DFT results

clean Al(111) surface, surface Al atom (bonded to 9 Al, and to Cl of the adsorbate; 0.2 Å above the adsorbate-free surface's top heavy atom) beside the adsorbed product of the step SiH2Cl* → SiH2* + Cl* (earlier: SiH2Cl2 dissociates at its bond to Cl), coverage 0.91 per nm² by PBEsol ΔSCF on r2SCAN+rVV10 geometries (remark: its lab check passed, but had no case like this; the product may have lower forms) => core-level Al 2p3/2 binding energy (from the Fermi level, calibrated to one measured line) 73.02 eV, core-level Al 2p3/2 binding-energy shift (relative to the substrate's own line) 0.38 eV
(0001)-oriented AlN with three-quarters of a monolayer of fluorine atoms, referenced to the topmost aluminum layer, surface Al atom (bonded to F and 3 N; 1.8 Å below the adsorbate-free surface's top heavy atom) beside reacted ZnEt2 (split into C2H5Zn (on F) and C2H5 (on Al)), coverage 1.00 per nm² by PBEsol ΔSCF on r2SCAN+rVV10 geometries (remark: its lab check passed, but had no case like this; the slab has an unscreened polarization field; the slab's own field lowers the top's lines by roughly 0.55 eV against the substrate's; its calibration, in a metal, may not carry over; other products may be lower) => core-level Al 2p3/2 binding energy (from the vacuum level of the adsorbate-free surface, calibrated to one measured line) 79.83 eV